Q: What does HSE06 on r²SCAN geometries give for Ge (Fd-3m) substitutionally doped with 1.4×10²¹ cm⁻³ Ti (3.12 at.%) (periodic array of neutral dopants, at the undoped r2SCAN lattice, no spin-orbit coupling, conduction band edge taken at L) (remark: not checked against measurements; other states lie between the host-like edges)?
A: The computed occupied–unoccupied gap of the doped cell on the sampled k-grid is 0.970 eV.

Task: estimate the r²SCAN result for InAs (F-43m) with N on 1.56% of the As sites (2.8×10²⁰ cm⁻³) (periodic array of neutral dopants, at the undoped r2SCAN+rVV10 lattice, no spin-orbit coupling) (remark: not checked against measurements; the doped cell's gap is inverted; the doped cell is a semimetal).
Answer: computed occupied–unoccupied gap of the doped cell on the sampled k-grid 0.000 eV

Task: estimate the LAK on r²SCAN geometries result for heavily chlorine-doped InAs (F-43m, 1.1×10²¹ dopant atoms/cm³ on 6.25% of the arsenic sites) (periodic array of neutral dopants, at the undoped r2SCAN+rVV10 lattice, site symmetry mm2, no spin-orbit coupling) (remark: not checked against measurements; the host is distorted throughout the cell).
Answer: computed occupied–unoccupied gap of the doped cell on the sampled k-grid 0.891 eV

Q: What does r²SCAN give for P6_3mc AlN with a substitutional C_Al concentration of 6.7×10²⁰ cm⁻³ (1.39% of Al sites) (periodic array of neutral dopants, at the undoped r2SCAN lattice, site symmetry m, no spin-orbit coupling) (remark: not checked against measurements; another form is close in energy, and other methods may prefer it)?
A: The computed occupied–unoccupied gap of the doped cell on the sampled k-grid is 2.060 eV.

Q: What does LAK on r²SCAN geometries give for α-Ga2O3 (R-3c) with Ti on 6.25% of the Ga sites (2.6×10²¹ cm⁻³) (periodic array of neutral dopants, at the undoped r2SCAN lattice, site symmetry 1, no spin-orbit coupling) (remark: not checked against measurements; another form is close in energy, and other methods may prefer it; other states lie between the host-like edges)?
A: The computed occupied–unoccupied gap of the doped cell on the sampled k-grid is 0.203 eV.

Task: estimate the TASK on r²SCAN+rVV10 geometries result for 2H-MoS2 (P63/mmc) with Si on 2.08% of the S sites (7.7×10²⁰ cm⁻³) (bulk layered crystal, periodic array of neutral dopants, at the undoped r2SCAN+rVV10 lattice, no spin-orbit coupling) (remark: not checked against measurements).
Answer: computed occupied–unoccupied gap of the doped cell on the sampled k-grid 0.384 eV

Q: What does TASK on r²SCAN geometries give for P6_3mc GaN with a substitutional As_N concentration of 6.1×10²⁰ cm⁻³ (1.39% of N sites) (periodic array of neutral dopants, at the undoped r2SCAN lattice, no spin-orbit coupling) (remark: not checked against measurements; other states lie between the host-like edges)?
A: The computed occupied–unoccupied gap of the doped cell on the sampled k-grid is 2.726 eV.

Q: What does HSE06 on r²SCAN geometries give for heavily tin-doped AlSb (F-43m, 1.1×10²¹ dopant atoms/cm³ on 6.25% of the aluminum sites) (periodic array of neutral dopants, at the undoped r2SCAN+rVV10 lattice, no spin-orbit coupling) (remark: not checked against measurements; a negative gap means that bands overlap; its carriers are neither clearly free nor bound)?
A: The computed occupied–unoccupied gap of the doped cell on the sampled k-grid is -0.251 eV.